Pb4 Se1 Sn1 Te4 (No. 12), +2% [001] uniaxial strain
functional: DFT (PBEsol)
strain energy Es: 1.667 meV/atom
uniaxial stress (tension positive): 0.851 GPa